Calculated properties

PBEsol gives Rb2LiAlF6 (space group Fm-3m) (compare: structure) a volume calculated with the PBEsol functional of 13.13 Å³/atom and an energy of formation ΔEf (GGA-PBEsol) of -3.191 eV atom⁻¹.